MoP (P-6m2), dissolved Sn, rich limits set by the pure elements or spontaneous vacancies, ignoring other compounds by PBEsol on r²SCAN geometries (remark: the same calculation in r2SCAN missed its lab check) → equilibrium activation energy of diffusion by P vacancies, from its most stable site (Mo-rich) 3.77 eV, equilibrium activation energy of diffusion by P vacancies, from its most stable site (P-rich) 5.30 eV